First-principles data

Q: What does optB88-vdW//r2SCAN+rVV10 give for HfCl4 adsorbed on a full inhibitor layer of butyltrihydroxysilane (bound by Si(nBu)(OH)3 + OH* → SiC4H11O3* + H2O; 4.2 per nm²), less one molecule per cell, on amorphous HfO2 with 6.7 OH per nm² (1.19 nm² cell) (remark: not checked against measurements; one patch of a glass that a learned potential made; the reference layer relaxed to a lower form)?
A: The molecular adsorption energy (negative if bound) is -1.63 eV.